- Zn at the Σ5 (210)[001] symmetric tilt grain boundary in fcc Rh, 1.24 solute atoms per nm²: DFT-r2SCAN (remark: this method missed its lab check) segregation energy from its most stable site in bulk Rh (negative if bound) (most stable site) -0.25 eV